DFT results

1. (110)-oriented rutile SnO2 with a bare surface, reaction Sn(acac)2* + Hacac(g) → Sn(acac)3* + H* (on O) at a top Sn atom (originally bonded to 5 O), 1.29 nm² supercell: r2SCAN+rVV10 (remark: not checked against measurements; a state may be metastable; crowded by its periodic images; sensitive to the slab's thickness) reaction energy of the ligand uptake step -0.57 eV
2. Li2AuTl [F-43m], r2SCAN structure: r2SCAN + SOC (remark: the lattice has imaginary phonons at 295 K in one or more functionals) ρ₀λ figure of merit in the constant-mean-free-path approximation 10.9 ×10⁻¹⁶ Ω m²